When Ir4CoAl5 [P4/mmm] (+1.2% biaxial strain in the (001) plane) is calculated with MS2, the N(E) within ~0.2 eV of E_F is 0.178 states/eV per atom, the spin polarization near E_F is 25.32 % and the largest single-site spin moment (m_max) is 0.797 Bohr magnetons.
We ran r²SCAN on trigonal ordered Sr0.25Ca0.75Ag [P3m1, #156] and found that its N(E) within ~0.2 eV of E_F is 0.560 states/eV per atom, its VRH shear modulus G is 10.09 GPa, its polycrystalline Young's modulus (Hill) is 26.81 GPa, its elastic stiffness c11 is 57.25 GPa, its elastic stiffness c12 is 40.01 GPa and its elastic stiffness c13 is 12.90 GPa.
We ran GGA-PBEsol on rhombohedral Ag3Cu3Al [R3m, #160] and found that its N(E) within ~0.2 eV of E_F is 0.273 states/eV per atom.
When LuPo [Fm-3m] is calculated with TM, the N(E) within ~0.2 eV of E_F is 0.649 states/eV per atom and the average band velocity magnitude at E_F is 7.122 10⁵ m/s.
When orthorhombic TaZr2C [Cmmm, #65] (on the lattice of TaTi2C) is calculated with GGA-PBEsol, the N(E) within ~0.2 eV of E_F is 0.545 states/eV per atom, the average band velocity magnitude at E_F is 4.456 10⁵ m/s, the VRH shear modulus G is 92.13 GPa, the polycrystalline Young's modulus (Hill) is 249.5 GPa, the Poisson's ratio ν_H in the Hill approximation is 0.354 and the longitudinal wave speed c_L in a polycrystal is 6.061 km s⁻¹.
We ran GGA-PBEsol on Pt4GeTe5 [R-3m] and found that its N(E) within ~0.2 eV of E_F is 0.445 states/eV per atom, its VRH shear modulus G is 39.95 GPa, its polycrystalline Young's modulus (Hill) is 107.0 GPa, its elastic stiffness c11 is 165.2 GPa, its elastic stiffness c12 is 72.27 GPa and its elastic stiffness c13 is 97.01 GPa.
When orthorhombic Hf3GeO [Cmcm, #63] (+1.2% uniaxial strain along [100]) is calculated with optB88-vdW, the N(E) within ~0.2 eV of E_F is 0.316 states/eV per atom.
When cubic NbIrCu4 [F-43m, #216] is calculated with r²SCAN, the N(E) within ~0.2 eV of E_F is 0.199 states/eV per atom, the VRH shear modulus G is 95.18 GPa, the polycrystalline Young's modulus (Hill) is 250.1 GPa, the elastic stiffness c11 is 371.7 GPa, the elastic stiffness c12 is 149.6 GPa and the elastic stiffness c44 is 85.83 GPa.
We ran WC on TiZrCN [P4/mmm] and found that its N(E) within ~0.2 eV of E_F is 0.306 states/eV per atom and its average band velocity magnitude at E_F is 6.511 10⁵ m/s.
When tetragonal PdGeSi [P4/nmm, #129] is calculated with r²SCAN, the N(E) within ~0.2 eV of E_F is 0.312 states/eV per atom.
When trigonal manganese disulfide [P-3m1, #164] (+3.6% biaxial strain in the (0001) plane) is calculated with LDA, the N(E) within ~0.2 eV of E_F is 0.695 states/eV per atom, the average band velocity magnitude at E_F is 2.618 10⁵ m/s, the spin polarization near E_F is -58.33 %, the largest single-site spin moment (m_max) is 2.471 Bohr magnetons, the magnetocrystalline anisotropy per atom (positive favours an easy axis over an easy plane) is -0.058 meV per atom and the MCA energy density (+ easy axis, − easy plane) is -0.592 MJ/m³. Experimentally, unstrained MnS2 (Pa-3) has an ordered moment of 5 μB (for Mn, 4.2 K).
We ran PBEsol+SOC on trigonal Na2LiFeH6 [P-3m1, #164] and found that its N(E) within ~0.2 eV of E_F is 0.590 states/eV per atom, its largest single-site spin moment (m_max) is 1.082 Bohr magnetons and its largest magnitude of the atomic orbital moment μ_L is 0.258 Bohr magnetons.
When Zr4Li [C2/m] is calculated with GGA-PBEsol, the N(E) within ~0.2 eV of E_F is 1.048 states/eV per atom.
When tetragonal Co2CuAl3 [P4/mmm, #123] (+1.5% biaxial strain in the (100) plane, other dimensions held) is calculated with LDA, the N(E) within ~0.2 eV of E_F is 0.434 states/eV per atom, the strain energy is 6.272 meV per atom and the avg. in-plane stress (+ = tension) is 5.582 GPa.
When Sc3PbO [Pm-3m] is calculated with MGGAC, the N(E) within ~0.2 eV of E_F is 0.994 states/eV per atom.
We ran BEEF-vdW on Ce2PdGe [P21/m] and found that its N(E) within ~0.2 eV of E_F is 2.527 states/eV per atom, its spin polarization near E_F is 68.90 % and its largest single-site spin moment (m_max) is 0.880 Bohr magnetons.
We ran r2SCAN+rVV10 on monoclinic Hf4Pt3Au [Pm, #6] and found that its N(E) within ~0.2 eV of E_F is 0.438 states/eV per atom.
When orthorhombic YPd2Zn [Pmma, #51] is calculated with LDA, the N(E) within ~0.2 eV of E_F is 0.467 states/eV per atom.
When trigonal Ni2Cu [P-3m1, #164] is calculated with LDA (VWN), the N(E) within ~0.2 eV of E_F is 1.375 states/eV per atom, the average band velocity magnitude at E_F is 2.434 10⁵ m/s, the spin polarization near E_F is -65.68 % and the largest single-site spin moment (m_max) is 0.447 Bohr magnetons.
When monoclinic Hf2NbSe6 [C2/m, #12] is calculated with r2SCAN+D3(BJ), the N(E) within ~0.2 eV of E_F is 0.348 states/eV per atom.
We ran GGA-PBEsol on rhombohedral Ga3Al2PSb4 [R3m, #160] (-1.2% uniaxial strain along [11-20]) and found that its N(E) within ~0.2 eV of E_F is 0.033 states/eV per atom, its strain energy is 1.003 meV per atom and its σ (uniaxial, tension positive) is -0.960 GPa.
We ran LDA on 6R-tantalum(IV) sulfide [R3m, #160] (-1.6% uniaxial strain along [1-100]) and found that its N(E) within ~0.2 eV of E_F is 0.565 states/eV per atom.
When simple cubic barium bismuthate (at 2 GPa) is calculated with r²SCAN, the N(E) within ~0.2 eV of E_F is 0.150 states/eV per atom, the VRH shear modulus G is 66.89 GPa, the polycrystalline Young's modulus (Hill) is 171.5 GPa, the elastic stiffness c11 is 251.8 GPa, the elastic stiffness c12 is 70.91 GPa and the elastic stiffness c44 is 54.57 GPa.
When RuPt2AgAl4 [Pmmm] is calculated with HSE06, the N(E) within ~0.2 eV of E_F is 0.243 states/eV per atom.